First-principles data

Compound, System, Theory, Remark, In 1s XPS binding energy shift (initial-state approximation) referenced to the mean of all In sites in the defect-free film [eV], Defect-induced initial-state shift in the In 1s binding energy of the same atom [eV]
non-crystalline InGaZnO4 formed by cooling at 3 kelvin per picosecond, "In atom (bonded to 6 O; 2.78 Å from the defect) at interstitial H (charge +1; as a hydroxyl; nearest metals Zn at 2.4 Å, In at 2.6 Å, In at 2.7 Å, In at 2.8 Å and In at 2.8 Å)", DFT-r2SCAN, "not checked against measurements; a learned potential made the glass; without the cell's charged background, about 0.2 eV higher per unit of positive charge; with the core hole its sign may differ", 0.40, 0.03